First-principles data

formula & system & method & remark & common logarithm of the forward rate coefficient in s⁻¹, with zero-point correction, at 125 °C & common logarithm of the forward rate coefficient in s⁻¹, with zero-point correction, at 400 °C & log10 kr (s⁻¹, ZPE-corrected, T = 125 °C) & log10 kr (s⁻¹, ZPE-corrected, T = 400 °C) \\
\hline
missing O atom near the interface of amorphous Al2O3 with amorphous InGa3Zn2O8 & 1.3 Å into the amorphous Al2O3 from interface 2, total charge 0, reaction: the O vacancy + H2 → 2 H on its cations & RPBE + transition-state theory with a kT/h prefactor & one path at one site in one model; not checked against measurements & 10.9 & 11.9 & -1.9 & 4.4 \\